Computed values

Calculations on a (110)-oriented surface of NiCoSi2 (Pmm2) (t_film = 6.5 Å) with DFT-LDA yield a total magnetic moment per atom of 0.00 μ_B/atom.